DFT results

SrAuAl [Pnma]
functional: DFT-r2SCAN
atomic volume: 24 Å^3/atom

NbCl2I2 [#71], neutral vacancy on the I sublattice (VI) (site 2 of 2), 40-atom cell, from the pure elements
functional: r²SCAN+rVV10
formation enthalpy: 2.3 eV